When Pb substituting for K in KTaO3 [Pm-3m] (25% Pb) is calculated with rSCAN (remark: doubtful: the moment doesn't fit the electron count, so bands are partly filled on this k-mesh), the calculated widest gap near the Fermi level is 2.774 eV and the calculated gap between filled and empty levels is 0.000 eV. In experiments on KTaO3 (Pm-3m), the band gap is 3.6 eV (n-type).
When the (100) surface of AgAuSn [I4mm] (5.5 Å film) is calculated with DFT (PBEsol), the work function is 4.37 eV.
When a neutral antimony-on-indium antisite (Sb_{In}) (next to 1 As and 3 Sb) in ordered InAs0.5Sb0.5 [P3m1] (36-atom supercell, referenced to the pure elements) is calculated with DFT (PBEsol) (remark: doubtful), the formation energy is 1.31 eV.
We ran PET-OMat-S (machine-learned potential) on FeNiB2 [Amm2] and found that its formation energy is -0.30 eV/atom.
We ran DFT (PBEsol) on a (010)-oriented surface of arsenopyrite (FeAsS) (d_slab = 8.4 Å) (remark: doubtful) and found that its work function is 4.80 eV.
We ran DFT (PBEsol) on InGaAsN [I212121] and found that its energy of mixing from InGaAs2 and InGaN2 in the P-4m2 structure is 116.1 meV/atom.
When a zinc-on-magnesium substitution (Zn_{Mg}) in Mg2VBr6 [P-31m] (substitution level 1/6) is calculated with DFT (PBEsol), the net spin moment of the cell is 9.001 μB and the largest spin moment on one atom is 2.576 μB.
When a (100)-oriented surface of HfTa2O6 [I4/mmm] (d_slab = 3.5 Å) is calculated with DFT (PBEsol), the density of states within about 0.2 eV of the Fermi level is 0.191 states/eV per atom.
We ran rev-vdW-DF2 on an arsenic-on-sulfur substitution (As_{S}) (next to 3 Ge and 3 Sc) in Sc2Ge2S5 [P-3m1] (substitution level 1/20) and found that its lattice constant a is 3.751 Å, its lattice constant c is 15.24 Å, its mean distance from the doped site to its 6 nearest neighbours is 2.707 Å and its change in volume per atom is -0.141 %.
When a neutral zirconium monovacancy (V_{Zr}) in rock-salt ZrN [Fm-3m] (32-atom supercell, N-rich conditions) is calculated with r2SCAN meta-GGA (remark: doubtful), the formation energy is -1.09 eV.
We ran DFT (PBE) on Ti2HfCN2 [I4/mmm] and found that its lowest optical phonon at the zone centre (negative if imaginary) is 183.2 cm⁻¹.
When a (100)-oriented surface of ordered Sc0.75In0.25N [I4/mmm] (d_slab = 11.3 Å) is calculated with r2SCAN meta-GGA, the electron affinity is 2.50 eV.